DFT results

Q: What does r2SCAN meta-GGA give for cleavage along a (10-10) plane doped with Mn at Al sites in aluminum nitride (AlN) (P6<sub>3</sub>mc) (wurtzite phase, Mn areal density 1.62 nm⁻² (1 per 4 in-plane primitive cells), neutral supercell, cleavage plane between atomic layers separated by 1.79 Å, mixed Al/N termination on each side, Mn on the relaxed cleavage surface)?
A: The Bader charge on Mn is 1.40 e, the nearest Mn–N separation is 1.806 Å, the Mn height above the topmost host atom is 0.03 Å and the magnetic moment on the Mn atom is 3.52 Bohr magnetons.

Task: estimate the r2SCAN on HSE06 geometries result for a lithium–lithium defect pair (Li<sub>Ga</sub>–Li<sub>Ga</sub>) in beta-gallium oxide (C2/m) (charge -1, spin 1/2, on the Ga site with 4 O at a mean 1.84 Å and the Ga site with 4 O at a mean 1.84 Å, about C2 symmetry, nucleus: O with 2 Ga at 1.84 to 1.94 Å and 1 Li at 1.91 Å, with the most spin, mean of 2 alike).
Answer: ¹⁷O nuclear quadrupole coupling e²Qq/h 5.96 MHz and integrated spin magnetization in the atom's Voronoi volume 0.478 electrons